First-principles data

Calculations on a nanosheet of ordered Sn0.5Ge0.5S0.5Se0.5 with HSE06 (remark: doubtful: it includes the strain energy of another functional's geometry) yield an alloy formation energy referenced to the corresponding Sn2SSe and Ge2SSe sheets of -8.089 meV per atom.